DFT results

Mn₂FePtPd₂ (P4mm) | WC (remark: not the ground state) | electronic density of states near the Fermi level (within about 0.2 eV): 0.621 states/eV per atom | DOS spin polarization near E_F: -52.67 % | largest atomic spin magnetic moment: 3.768 μB
K₂BaIrO₄ (I-4m2), ε_biax = -2% in the (001) plane | HSE | largest atomic spin magnetic moment: 1.728 μB | strain energy per atom: 9.295 meV/atom | average in-plane stress (tensile positive): -4.123 GPa
Ag₂CuAl₅ (Cmmm), ε_biax = -1.5% in the (010) plane | GGA-PBEsol | electronic density of states near the Fermi level (within about 0.2 eV): 0.335 states/eV per atom | strain energy per atom: 5.028 meV/atom | average in-plane stress (tensile positive): -3.463 GPa
CrTa₂Se₄ (C2/m), constrained to the HfTa₂Se₄ lattice | BEEF-vdW | net magnetic moment μ: 0.5 μB per atom